Computed values

HSE06 (partly with r2SCAN force constants) + T-matrix and Boltzmann transport predicts that a selenium substitutional on carbon in 4H-SiC (4H polytype, hexagonal (h) C site, charge +2, no free-carrier scattering, 1e20 defects/cm³) (remark: the same calculation in r2SCAN missed its lab check on dopants that give free carriers; the defect's scattering is probably a little low) has a lattice thermal conductivity perpendicular to the c axis at 300 K of 193 W m-1 K-1 and a κ_L ∥ c at 300 K of 170 W m-1 K-1.